{"formula": "Sn2Ca", "sg": "R-3m, rhombohedral", "case": "(11-20) face, 11.1 Å film", "xc": "DFT-r2SCAN", "vacuum work function [eV]": 4.0}
{"formula": "In2MgP2", "sg": "P63/mmc, hexagonal", "case": "(10-10) face, 10.2 Å film", "xc": "DFT (LDA)", "vacuum work function [eV]": 4.8}
{"formula": "AlAuTi", "sg": "P63/mmc, hexagonal", "case": "(11-20) face, 8.8 Å film", "xc": "DFT (LDA)", "vacuum work function [eV]": 4.8}
{"formula": "Pb2U", "sg": "Cmmm, orthorhombic", "case": "(100) face, 6.7 Å film", "xc": "DFT-PBEsol", "vacuum work function [eV]": 3.8}
{"formula": "SnZrS4", "case": "substitutional gallium on the tin site (Ga_{Sn}) in a sheet, 1 in 6", "xc": "DFT-r2SCAN", "remark": "doubtful", "vacuum work function [eV]": 7.1}
{"formula": "La3Pt2CuIn3", "sg": "P-62m", "case": "(10-10) surface, 6.7 Å film", "xc": "AM05", "vacuum work function [eV]": 2.1}
{"formula": "ZrZn3", "sg": "P63/mmc", "case": "(0001) surface, 4.3 Å film", "xc": "HISS", "vacuum work function [eV]": 4.5}
{"formula": "Zn3YMg3", "sg": "P63/m, hexagonal", "case": "(0001) face, 6.8 Å film", "xc": "N12-SX", "vacuum work function [eV]": 3.7}